Calculated properties

Within r²SCAN+rVV10, the reaction N2(g) → N2* (addition to dangling bonds; one N atom bonds to each site) at two top atoms that face each other across a trough (bare Si and bare C) on otherwise H-covered 4H-SiC(112̄0) (1.07 nm² cell) (remark: one of the step's bonds has already formed) is found to have a zero-point vibrational energy (ZPVE) correction to the adsorption energy of the reactant before it reacts of 0.09 eV.

Within r²SCAN+rVV10, the etch step (*Si)SiCl3 + Cl(g) → *Si• + SiCl4(g) (Cl• breaking the last Si-Si back bond; once the site has reacted with 2 HCl) on Si(100)-(2×1) surface with every surface dimer terminated by one H per atom (1.18 nm² cell) (remark: without the halogen atom's spin-orbit coupling) is found to have a ΔZPE_ads (before reaction) of 0.01 eV.

The reaction O-GaCl2* + H2O → O-GaCl(OH)* + HCl (co-reactant's ligand exchange; following O-H* + GaCl3 → O-GaCl2* + HCl; the grafted Ga is bonded to one O and two OH of the surface) on (010)-oriented β-Ga₂O₃ with a hydroxylated surface, 5.8 terminal and 5.8 bridge-bonded OH per nm² (1.37 nm² cell) was studied in r²SCAN+rVV10, where its zero-point vibrational energy (ZPVE) correction to the adsorption energy of the reactant before it reacts equals 0.13 eV and its ZPE correction to the reaction energy, separated reactants → separated products equals -0.05 eV.

Within r²SCAN+rVV10, the ligand transfer F* + B(NMe2)3 → NMe2* + BF(NMe2)2, which hands NMe2 to a top Li atom (originally bonded to 5 F) on LiF(100) facet (1.18 nm² cell) is found to have a ΔZPE_ads (before reaction) of -0.01 eV.

The reaction O-H* + NiCp2 → O-Ni(C5H5)* + CpH (first ligand exchange) on hydroxylated monoclinic-phase HfO₂ (1̄11), OH site density 2.3 per nm² terminal plus 2.3 per nm² bridging (1.31 nm² cell) was studied in r²SCAN+rVV10, where its zero-point vibrational energy (ZPVE) correction to the adsorption energy of the reactant before it reacts equals 0.03 eV.

The etch step (*N)3Si(NH2) + HCl(g) → (*N)2SiCl(NH2) + *NH (HCl breaking the Si-N back bond) on β-Si3N4(10-10) with 4.5 NH2 and 4.5 NH per nm² (1.32 nm² cell) was studied in r²SCAN+rVV10 (remark: a proton is already shared or passed in the adsorbed state), where its zero-point vibrational energy (ZPVE) correction to the pre-reaction adsorption energy equals 0.17 eV.

Within r²SCAN+rVV10, the ligand transfer F* + Al(CH3)3 → CH3* + AlF(CH3)2, which hands CH3 to a top Y atom (originally bonded to 3 O and 3 F) on surface-fluorinated bixbyite Y₂O₃(111) (F coverage: 3.1 atoms/nm²) (1.94 nm² cell) (remark: the reagent may bind far more strongly at the surface's O) is found to have a ΔZPE_ads (before reaction) of 0.02 eV.

Within r²SCAN+rVV10, the ligand transfer F* + BCl3 → Cl* + BFCl2, which hands Cl to a top Cd atom (originally bonded to 7 F) on CdF₂(111) facet (1.50 nm² cell) is found to have a ΔZPE_ads (before reaction) of 0.05 eV and a ZPE correction to the reaction energy (separated reactants → separated products) of 0.03 eV.